ordered Sc₀.₅Ga₀.₅N(010) surface (Cm), 8.4 Å film
functional: SG4
remark: doubtful: it includes the strain energy of another functional's geometry
surface formation energy: 1.40 J m⁻²

Pb5SnS4Se2 (P-3m1), (10-10) surface, 3.6 Å film
functional: SOGGA
remark: doubtful: it includes the strain energy of another functional's geometry
surface formation energy: 0.54 J m⁻²